r2SCAN run on ordered Sc2Si0.5Ge1.5O7 (P1) finished: E_form = -2.95 eV atom⁻¹
PBEsol run on SnWV (I4/mmm) finished: E_form = -0.04 eV atom⁻¹